{"formula": "Ag2BaCeO4", "sg": "C2/m, no. 12", "xc": "r2SCAN meta-GGA", "heat of formation [eV atom⁻¹]": -2.16}
{"formula": "sodalite-type B3C3Sr", "xc": "r2SCAN meta-GGA", "heat of formation [eV atom⁻¹]": 0.03}
{"formula": "I2SZr2", "sg": "P-3m1, no. 164", "xc": "GGA-PBE", "heat of formation [eV atom⁻¹]": -1.15}
{"formula": "CuNbZn6", "sg": "Fm-3m, no. 225", "xc": "r2SCAN meta-GGA", "heat of formation [eV atom⁻¹]": -0.03}
{"formula": "ZnGeTeO6", "sg": "P312", "xc": "HSE06 hybrid DFT", "heat of formation [eV atom⁻¹]": -1.31}
{"formula": "BaCa3Te4", "sg": "P63/mmc, no. 194", "xc": "r2SCAN+rVV10", "heat of formation [eV atom⁻¹]": -1.94}
{"formula": "La2Lu3Pd2Ag2", "sg": "I4mm", "xc": "r2SCAN meta-GGA", "heat of formation [eV atom⁻¹]": -0.51}
{"formula": "Tl4(HAsO4)2·H2O", "sg": "C2, no. 5", "xc": "r2SCAN+rVV10", "heat of formation [eV atom⁻¹]": -1.14}
{"formula": "RbLiWO4", "sg": "I-4", "xc": "r2SCAN meta-GGA", "heat of formation [eV atom⁻¹]": -2.40}
{"formula": "GeSeTe3Zr", "sg": "P21/m, no. 11", "xc": "r2SCAN meta-GGA", "heat of formation [eV atom⁻¹]": -0.68}
{"formula": "CuLiPtSi", "sg": "F-43m, no. 216", "xc": "r2SCAN meta-GGA", "heat of formation [eV atom⁻¹]": -0.46}
{"formula": "Bi2KLiZn2", "sg": "P-3m1, no. 164", "xc": "r2SCAN meta-GGA", "heat of formation [eV atom⁻¹]": -0.34}
{"formula": "Mg5Hg4Sb", "sg": "P4/mmm", "xc": "GGA-PBEsol", "heat of formation [eV atom⁻¹]": -0.27}
{"formula": "NaPtTl", "sg": "F-43m", "xc": "r2SCAN meta-GGA", "heat of formation [eV atom⁻¹]": -0.17}
{"formula": "antifluorite Na2Se", "sg": "Fm-3m", "xc": "r2SCAN meta-GGA", "heat of formation [eV atom⁻¹]": -1.27, "observed": "formation enthalpy -343.2 kJ/mol"}
{"formula": "BaGa2Te4", "sg": "I422, no. 97", "xc": "r2SCAN+rVV10", "heat of formation [eV atom⁻¹]": -0.93}
{"formula": "YThC2N", "sg": "Cm", "xc": "r2SCAN meta-GGA", "heat of formation [eV atom⁻¹]": -0.91}
{"formula": "Ga2Ir3La", "sg": "P6/mmm, no. 191", "xc": "r2SCAN meta-GGA", "heat of formation [eV atom⁻¹]": -0.75}
{"formula": "CaCoSi", "sg": "P4/nmm, no. 129", "xc": "r2SCAN+rVV10", "heat of formation [eV atom⁻¹]": -0.48}
{"formula": "Ba2HgPt", "sg": "Fm-3m, no. 225", "xc": "r2SCAN meta-GGA", "heat of formation [eV atom⁻¹]": -0.63}
{"formula": "B2C3Th3", "sg": "P2/m, no. 10", "xc": "r2SCAN meta-GGA", "heat of formation [eV atom⁻¹]": -0.54}
{"formula": "Br3Cl3Sc2", "sg": "P31m, no. 157", "xc": "r2SCAN+D4", "heat of formation [eV atom⁻¹]": -2.23}
{"formula": "AuCdCsSe2", "sg": "Cmme, no. 67", "xc": "r2SCAN+rVV10", "heat of formation [eV atom⁻¹]": -0.84}
{"formula": "CdCs2F4", "sg": "I4/mmm, no. 139", "xc": "r2SCAN meta-GGA", "heat of formation [eV atom⁻¹]": -2.78}